First-principles data

GaAs, Sb atom occupying a Ga lattice site (SbGa), charge +1, 1 unpaired electron
functional: HSE06 (partly with r2SCAN force constants) + T-matrix
remark: not checked against measurements; the defect's scattering is probably a little low; a charged defect's resonance can depend on the cell's size; leaves out scattering by the defect's spin or reorientation; from a small supercell, whose images affect the defect strongly
lowest resonant phonon-scattering frequency, sharp or broad, from the scattering phase shifts: 1.5 THz

third intermediate in the aqueous cleavage of the Ge-O bond of GeF3-OSi(OH)3 (a cluster model of a silicate of Ge) by HF, 3 further explicit waters, etchant at 1 mol/L, associative path; at this point: adduct
functional: ωB97M-V/SMD//B3LYP-D4
WBI(Ge–O_leaving): 0.43
net atomic charge of the germanium centre from intrinsic atomic orbitals: 1.87 e
IAO partial charge of the leaving oxygen atom: -0.86 e

α-Al2O3 (R-3c), Ir on Al's site, charge -1, spin 1/2, about C1 symmetry, nucleus: O with 4 Al at 1.80 to 2.02 Å, 4.3 Å from the atom with the most spin
functional: HSE06
remark: the sign means little, as η is near 1
¹⁷O nuclear quadrupole coupling e²Qq/h: -2.21 MHz
asymmetry of the EFG tensor: 0.96

reaction SiH3CH3* → CH3* + SiH3* on Ni/Si-terminated NiSi(111) precovered with 1.9 acac per nm², 1.54 nm² cell, acac: acetylacetonate
functional: harmonic transition-state theory on RPBE//rev-vdW-DF2
remark: only an estimate, as no saddle converged; the reactant is unbound in this method, so this means little
lg(k_fwd/s⁻¹) at 200 °C: -6.8
lg(k_fwd/s⁻¹) at 300 °C: -3.7
lg(k_fwd/s⁻¹) at 400 °C: -1.6

Al(N(CH3)2)2(Me-amd) adsorbed on Al-terminated NiAl(100), Me-amd: N,N'-dimethylacetamidinate
functional: rev-vdW-DF2
shortest bond from adsorbate Al to surface Al: 2.57 Å
shortest N-Al distance (adsorbate N, surface Al): 2.00 Å
shortest C-Al distance (adsorbate C, surface Al): 2.14 Å
d_max(Al-N) within the adsorbate: 2.05 Å
d_max(C-N) within the adsorbate: 1.54 Å
C–C bond length in the adsorbate: 1.52 Å

antiferrodistortive SrTiO3, Os atom occupying a Ti lattice site (OsTi), charge +3, spin 1/2, about C1 symmetry, nucleus: O with 1 Os at 1.87 Å, 1 Ti at 2.16 Å and 2 Sr at 2.81 to 2.82 Å, 1.87 Å from the atom with the most spin, mean of 2 alike
functional: r2SCAN on HSE06 geometries
remark: some of the distortion may be the host's own
∫(ρ↑ − ρ↓) dV over the atom's Voronoi cell: 0.108 electrons

a C vacancy near the interface of SiO2 on 4H-SiC(11-20), 0.7 Å into the 4H-SiC from interface 1, at a site bonded to 4 Si
functional: HSE06
remark: one site in one model; the defect moves or rebonds away from this site; includes a wider rearrangement of the stack; this method missed its lab check; includes rebonding
ε_vert(+1 → 0) − E_VBM of 4H-SiC: 3.33 eV
lattice relaxation energy following the vertical +1 → 0 transition: 1.94 eV
ΔQ (+1/0): 21.7 amu^½ Å

gas-phase ligand exchange Pt(acac)2 + AlI3 → Pt(acac)I + Al(acac)I2, acac: acetylacetonate
functional: ωB97M-V//ωB97X-D3(BJ)
remark: not checked against measurements; a far lower saddle may exist
enthalpy of the singlet transition state relative to the separated reactants at 298 K: -11.1 kJ mol⁻¹

fluorinated MgO(111), with 13.1 F per nm², reaction Mg(CH3)2* → Mg vacancy + Mg(CH3)2(g) at a top Mg atom (originally bonded to 3 O and 3 F), 1.22 nm² cell
functional: r2SCAN+rVV10
remark: not checked against measurements
energy to desorb the etch product: 4.92 eV

the gas-phase abstraction ZrF4 + SiCl3 → ZrF3 + SiCl3F
functional: transition-state theory with Eckart tunneling on PW6B95-D3(BJ)//ωB97X-D3(BJ)
remark: not checked against measurements
base-10 logarithm of the limiting high-pressure rate constant k∞ in cm³ molecule⁻¹ s⁻¹ at 100 °C: -17.3
base-10 logarithm of the limiting high-pressure rate constant k∞ in cm³ molecule⁻¹ s⁻¹ at 200 °C: -16.7
base-10 logarithm of the limiting high-pressure rate constant k∞ in cm³ molecule⁻¹ s⁻¹ at 300 °C: -16.3
base-10 logarithm of the limiting high-pressure rate constant k∞ in cm³ molecule⁻¹ s⁻¹ at 400 °C: -16.0

p(2×2)-O/Ir(111) (0.25 ML, fcc hollow), Cl atom (bonded to Ge; 2.1 Å above the adsorbate-free surface's top heavy atom; one of 2 alike) of intact adsorbed GeCl4, coverage 0.98 per nm²
functional: PBEsol ΔSCF on r2SCAN+rVV10 geometries
remark: not checked against measurements; at best metastable, as a reacted form is lower
ΔBE(Cl 2p3/2) vs. Cl bonded to Ge in GeCl4(g) (adsorbate-free surface work function Φ added): -2.52 eV

cubic Y2O3 (Ia-3), Ni on Y's site, charge 0, spin 1/2, on the Y site with 6 O at a mean 2.28 Å, about Ci symmetry
functional: DD-PBE0 on HSE06 geometries
net spin magnetization summed over all Ni sites: 1.14 electrons
net spin magnetization summed over all O sites: -0.15 electrons
net spin magnetization summed over all Y sites: 0.01 electrons

bare Co(0001), ordered monolayer of the thiol C12H10S (R-SH → RS* + ½ H2, R = biphenyl-4-yl), 3.17 molecules per nm², 1 per cell
functional: r2SCAN+rVV10 on rev-vdW-DF2 geometries
remark: this kind of calculation missed its lab check; such changes were mostly too negative
ΔWF upon coating: -1.44 eV

RhCl(CO)2 adsorbed on CO-precovered Rh(211) with 7.5 CO per nm², 1.07 nm² cell
functional: rev-vdW-DF2
remark: this method missed its lab check on clean surfaces; an adsorbed state may be short-lived; it may split as it lands
adsorption energy penalty vs. the clean surface (positive = weaker binding): 0.89 eV

K_i close to the Si(001)–Si4O5N2 boundary, 0.3 Å into the Si from interface 2, bonded to 1 H + 2 N + 6 O at charge +1, bonded to 1 H + 2 N + 2 O + 2 Si at charge -1
functional: HSE06
remark: one site in one model; one charge is only metastable; includes a wider rearrangement of the stack; its depth differs with its charge; this method missed its lab check
ε(+1/-1) − E_VBM, a-Si4O5N2: 4.35 eV
thermodynamic transition level (+1/-1), energy below the conduction band minimum of amorphous Si4O5N2: 1.65 eV

NbN (#187), Fe atom occupying a Nb lattice site (FeNb), rich limits set by the pure elements or spontaneous vacancies, ignoring other compounds
functional: PBEsol on r2SCAN geometries
remark: not checked against measurements
solution energy of Fe under Nb-rich conditions, relative to bulk Fe: 2.83 eV
solution energy of Fe under N-rich conditions, relative to bulk Fe: 0.17 eV

4H-SiC (#186), F–Al complex (F_{i}–Al_{Si}), 4H polytype, charge -1, spin 1/2, on the hexagonal site of Si, about C1 symmetry, nucleus: F with 1 Al at 1.77 Å and 1 Si at 1.83 Å, part of the defect, 2.21 Å from the atom with the most spin
functional: HSE06
remark: this charge is never the stable one
∫(ρ↑ − ρ↓) dV over the atom's Voronoi cell: 0.065 electrons
PAW-sphere s spin population of the atom: 0.002 electrons
p-orbital spin population in the atom's PAW sphere: 0.054 electrons

hydroxylated (-111) surface of monoclinic HfO2 with 2.3 terminal OH/nm² and 2.3 bridging OH/nm², band of the C-C stretch of CH bonded to two C and Ru (mixed with the bend of CH bonded to two C and Ru; 3 modes per cell) at the reacting site after the step O-H* + Ru(EtCp)(dmpd) → O-Ru(EtCp)* + Hdmpd (dmpd = 2,4-dimethylpentadienyl), 1.3 nm² cell
functional: PBEsol
remark: not checked against measurements; the product may have lower forms
infrared intensity I⊥ (per cell, field perpendicular to the surface plane): 0.8 km/mol

IrO2 (#136), Ar bound to the O vacancy, Ar next to 3 Ir and 6 O, including the vacancy's formation, Ar taken from Ar gas, removed O referred to the pure element
functional: PBEsol on rescaled r2SCAN geometries
remark: not checked against measurements
heat of solution without zero-point correction: 8.50 eV
impurity solution energy after r2SCAN zero-point correction: 8.55 eV

zinc blende SiGe, Tc atom occupying a Si lattice site (TcSi), an ordered alloy, charge 0, spin 1/2, about D2d symmetry, nucleus: Si with 4 Ge at 2.40 Å, 7.84 Å from the atom with the most spin, mean of 4 alike
functional: PBEsol on HSE06 geometries
remark: another electronic state than HSE06's; not a gapped ground state in this method; the isotropic part lacks core polarization
A_iso(²⁹Si): -0.38 MHz
silicon-29 dipolar hyperfine coupling constant (A∥ − A_iso)/2: -0.20 MHz

a-In-Zn-O (cation ratio In:Zn = 1:3), 12 non-hydroxyl O atoms (those within 4 Å of the defect) at interstitial H (charge +1; as a hydroxyl; nearest metals Zn at 2.3 Å, Zn at 2.4 Å, In at 2.7 Å, Zn at 2.9 Å and Zn at 3.2 Å)
functional: r2SCAN
remark: not checked against measurements; a learned potential made the glass; includes a lasting rearrangement of the glass; without the cell's charged background, about 0.2 eV higher per unit of positive charge
average O 1s XPS binding-energy shift (initial-state approximation, referenced to the same atoms without the defect): 0.04 eV

Ag (Fm-3m), vanadium (V, which isn't a vacancy) on Ag's site next to a vacancy of Ag, in the lowest form on its migration path
functional: RPBE
remark: a rival form or path lies close; the same calculation in PBEsol missed its lab check
defect relaxation volume: -6.0 Å³

amorphous Si2N2O with surface concentrations [NH2] = 1.7 nm⁻², [OH] = 3.4 nm⁻² and [NH] = 3.4 nm⁻², etch step (*O)SiF3 + HCl(g) → *OH + SiClF3(g) (HCl breaking the last Si-O back bond; once the site has reacted with 2 HF; the site also has a dative bond to *NH2), at the Si that starts bonded to F at 1.64, F at 1.64, F at 1.67, N at 1.75 and O at 1.77 Å, whose 1.77 Å bond breaks, 1.18 nm² cell
functional: HSE06-D3(BJ)//r2SCAN+rVV10
remark: not checked against measurements; includes a rearrangement after desorption; its edge-sharing tetrahedra may be unusually reactive; one patch of a glass that a learned potential made; one site of one small amorphous model; the by-product is still bonded; the reference surface relaxed to a lower form; the surface is metastable, as it has a lower form
desorption energy E_des of the volatile product: -0.14 eV

hydroxylated wz-ZnO(0001) (5.6 μ-OH nm⁻²), Ga atom (in C4H12GaN2; bonded to 2 N, and to 2 O of the surface) of the adsorbed product of the step O-H* + Ga(NMe2)3 → O-Ga(NMe2)2* + HNMe2, coverage 0.92 per nm²
functional: r2SCAN ΔSCF on r2SCAN+rVV10 geometries
remark: not checked against measurements; the slab has an unscreened polarization field; the product may have lower forms
core-level Ga 2p3/2 binding-energy shift (relative to Ga bonded to 3 N in gaseous Ga(NMe2)3): -2.99 eV
initial-state part of the Ga 2p3/2 shift (relative to Ga bonded to 3 N in gaseous Ga(NMe2)3): -2.20 eV
final-state (screening) part of the Ga 2p3/2 shift (relative to Ga bonded to 3 N in gaseous Ga(NMe2)3): -0.79 eV